| crystal | method | remark | log10 kf(200 °C) in s⁻¹ | log10 kf(300 °C) in s⁻¹ | log10 kf(400 °C) in s⁻¹ | lg(k_rev/s⁻¹) at 300 °C, site-normalised, unit coverages |
|---|---|---|---|---|---|---|
| CH3C(C)C(CH)CH3* → CH3C(C)C(C)CH3* + H* on Ru(10-11) | harmonic transition-state theory on RPBE//rev-vdW-DF2 | - | 10.1 | 10.7 | 11.1 | 5.6 |
| CH3CH* → CH3C* + H* on Mo(110) | harmonic transition-state theory on r²SCAN+rVV10//rev-vdW-DF2 | the same calculation in rev-vdW-DF2 missed its lab check on barriers | 12.9 | 13.1 | 13.1 | 4.4 |